Computed values

[DFT (r2SCAN)] B-tantalum pentoxide: shortest distance from Ta to its first shell of neighbours = 1.843 Å, longest distance from Ta to its first shell of neighbours = 2.154 Å
[DFT-PBEsol] TaNbO5 [Pm]: shortest distance from Ta to its first shell of neighbours = 1.928 Å, longest distance from Ta to its first shell of neighbours = 2.160 Å
[DFT-PBEsol] TaW4 [C2/m]: shortest distance from Ta to its first shell of neighbours = 2.754 Å, longest distance from Ta to its first shell of neighbours = 2.761 Å
[DFT-PBE] TaNb5N6 [Cm]: shortest distance from Ta to its first shell of neighbours = 2.195 Å, longest distance from Ta to its first shell of neighbours = 2.207 Å
[DFT-PBE] TaNbSe3 [P21/m]: shortest distance from Ta to its first shell of neighbours = 2.533 Å, longest distance from Ta to its first shell of neighbours = 2.741 Å